First-principles data

compound & case & theory & distance from the Ag atom to its nearest neighbour, O (charge +2) [Å] & displacement of the Ag atom from the lattice site (charge +2) [Å] & distance from the Ag atom to its nearest neighbour, O (charge +1) [Å] & displacement of the Ag atom from the lattice site (charge +1) [Å] & distance from the Ag atom to its nearest neighbour, O (charge 0) [Å] & displacement of the Ag atom from the lattice site (charge 0) [Å] \\
\hline
cubic Dy2O3 & Ag substitutional on Dy, Wyckoff 8a site, 6-fold coordinated by O, mean neighbour distance 2.28 Å & DD-RSH-CAM & 2.02 & 0.00 & 2.03 & 0.01 & 2.22 & 0.00 \\